Simulation summary

DD-r2SCAN run on m-hafnium(IV) oxide, complex formed by a carbon-on-oxygen substitution and a hydrogen interstitial, O sublattice position coordinated by 3 Hf atoms, mean separation 2.08 Å, total spin magnetization 1 μB (charge state +2), 0 μB (charge state +1) (remark: it has rearranged away from the named sites; one charge is never the lowest (negative U); such values missed their lab check) finished: vertical emission energy if radiative (electron capture at charge +2) = 2.47 eV, vertical photoionization energy (electron release from charge +1) = 4.83 eV
r2SCAN run on α-quartz silicon(IV) oxide (space group #154), phosphorus-on-oxygen substitution, total magnetization (μB): 1 for q = +4, 0 for q = +3, metastable minimum for q = +4 (remark: it has rearranged away from the named sites; one charge is never the lowest (negative U); an unsure charge correction; one charge would lose its carrier to a band; such energies were too low in their lab check) finished: vertical emission energy if radiative (electron capture at charge +4) = 4.00 eV, vertical photoionization energy (hole release from charge +4) = 2.61 eV
r2SCAN run on wurtzite GaN (space group P63mc), B on Ga's site next to a vacancy of Ga, net spin 3 μB at charge 0 and 2 μB at charge -1, in a metastable form at charge -1 (remark: the spin is unsure; such energies were too low in their lab check) finished: vertical emission energy if radiative (electron capture at charge 0) = 1.02 eV, vertical photoionization energy (electron release from charge -1) = 1.73 eV, vertical emission energy if radiative (hole capture at charge -1) = 0.63 eV, vertical photoionization energy (hole release from charge 0) = 1.35 eV
HSE06 run on elemental silicon-I, bismuth–vacancy pair (E center), total magnetization (μB): 2 for q = +1, 1 for q = 0 (remark: the spin is unsure; may be a broken-symmetry spin state; such energies were too low in their lab check) finished: vertical emission energy if radiative (electron capture at charge +1) = 0.86 eV, vertical photoionization energy (electron release from charge 0) = 1.03 eV, vertical emission energy if radiative (hole capture at charge 0) = 0.11 eV, vertical photoionization energy (hole release from charge +1) = 0.28 eV